Simulation summary

Compound, Space group, Case, Method, Result
Al1 As3 In2, "P63mc, hexagonal", "(10-10) surface plane, 7.3 Å film", r²SCAN, E_surf 0.53 J m⁻²
Ca1 La5 S8, "I-4, tetragonal", "Zr at the La position (site 1 of 2), 1 in 10", r²SCAN, substitutional energy 2.33 eV
Ni3Au2CuSn6, P-3m1, "neutral Au vacancy, 36-atom cell", GGA-PBEsol, DOS within ~0.4 eV of EF 0.453 states/eV per atom
Zn2Si2PSb2As, C2, -, GGA-PBEsol, ΔEf -0.04 eV/atom